Simulation summary

the gas-phase protolysis AlH2F + H2 → AlH3 + HF by collision-limit rate theory on ωB97M-V//ωB97X-D3(BJ) (remark: this method missed its lab check on rates; no saddle was found, and the real rate may be far lower) => common logarithm of an upper bound on the high-pressure-limit reaction probability per collision at 100 °C -24.6, common logarithm of an upper bound on the high-pressure-limit reaction probability per collision at 200 °C -19.4, common logarithm of an upper bound on the high-pressure-limit reaction probability per collision at 300 °C -16.1, common logarithm of an upper bound on the high-pressure-limit reaction probability per collision at 400 °C -13.7
HfHF3 + H2 → HfH2F2 + HF (gas-phase protonolysis) by collision-limit rate theory on ωB97M-V//ωB97X-D3(BJ) (remark: this method missed its lab check on rates; no saddle was found, and the real rate may be far lower) => common logarithm of an upper bound on the high-pressure-limit reaction probability per collision at 100 °C -29.7, common logarithm of an upper bound on the high-pressure-limit reaction probability per collision at 200 °C -23.3, common logarithm of an upper bound on the high-pressure-limit reaction probability per collision at 300 °C -19.1, common logarithm of an upper bound on the high-pressure-limit reaction probability per collision at 400 °C -16.2
the gas-phase protolysis ScCl2I + HI → ScClI2 + HCl by collision-limit rate theory on ωB97M-V//ωB97X-D3(BJ) (remark: this method missed its lab check on rates; no saddle was found, and the real rate may be far lower) => common logarithm of an upper bound on the high-pressure-limit reaction probability per collision at 100 °C -2.0, common logarithm of an upper bound on the high-pressure-limit reaction probability per collision at 200 °C -1.6, common logarithm of an upper bound on the high-pressure-limit reaction probability per collision at 300 °C -1.3, common logarithm of an upper bound on the high-pressure-limit reaction probability per collision at 400 °C -1.2
RuClF(CO)3 + HF → RuF2(CO)3 + HCl (gas-phase protonolysis) by collision-limit rate theory on ωB97M-V//ωB97X-D3(BJ) (remark: this method missed its lab check on rates; no saddle was found, and the real rate may be far lower) => common logarithm of an upper bound on the high-pressure-limit reaction probability per collision at 100 °C -7.6, common logarithm of an upper bound on the high-pressure-limit reaction probability per collision at 200 °C -6.0, common logarithm of an upper bound on the high-pressure-limit reaction probability per collision at 300 °C -5.0, common logarithm of an upper bound on the high-pressure-limit reaction probability per collision at 400 °C -4.3
reaction of gaseous AlHCl2 with AlH3 to give two molecules of AlH2Cl by ωB97M-V//ωB97X-D3(BJ) (remark: not checked against measurements; no saddle was found, and the real rate may be far lower) => common logarithm of an upper bound on the high-pressure-limit reaction probability per collision at 200 °C -0.1, common logarithm of an upper bound on the high-pressure-limit reaction probability per collision at 300 °C -0.1, common logarithm of an upper bound on the high-pressure-limit reaction probability per collision at 400 °C -0.1
Ti(NH2)F3 + NH3 → Ti(NH2)2F2 + HF (gas-phase protonolysis) by collision-limit rate theory on ωB97M-V//ωB97X-D3(BJ) (remark: this method missed its lab check on rates; no saddle was found, and the real rate may be far lower) => common logarithm of an upper bound on the high-pressure-limit reaction probability per collision at 100 °C -14.1, common logarithm of an upper bound on the high-pressure-limit reaction probability per collision at 200 °C -11.2, common logarithm of an upper bound on the high-pressure-limit reaction probability per collision at 300 °C -9.2, common logarithm of an upper bound on the high-pressure-limit reaction probability per collision at 400 °C -7.8
gas-phase metathesis Ni(C3H5)(C5H5) + GeH4 → NiH(C5H5) + GeH3CH2CHCH2 by collision-limit rate theory on ωB97M-V//ωB97X-D3(BJ) (remark: not checked against measurements; no saddle was found, and the real rate may be far lower; needs a change of spin, so may be far slower; a second search found a slower path, over a saddle) => log10 of an upper bound on the reaction probability per collision (100 °C, singlet path, high-pressure limit) -10.9, log10 of an upper bound on the reaction probability per collision (200 °C, singlet path, high-pressure limit) -7.8, log10 of an upper bound on the reaction probability per collision (300 °C, singlet path, high-pressure limit) -5.8, log10 of an upper bound on the reaction probability per collision (400 °C, singlet path, high-pressure limit) -4.4
the gas-phase protolysis ScBr3 + HN(CH3)2 → Sc(N(CH3)2)Br2 + HBr by collision-limit rate theory on ωB97M-V//ωB97X-D3(BJ) (remark: this method missed its lab check on rates; no saddle was found, and the real rate may be far lower; the pair may be trapped as a complex) => common logarithm of an upper bound on the high-pressure-limit reaction probability per collision at 100 °C -11.4, common logarithm of an upper bound on the high-pressure-limit reaction probability per collision at 200 °C -9.2, common logarithm of an upper bound on the high-pressure-limit reaction probability per collision at 300 °C -7.7, common logarithm of an upper bound on the high-pressure-limit reaction probability per collision at 400 °C -6.7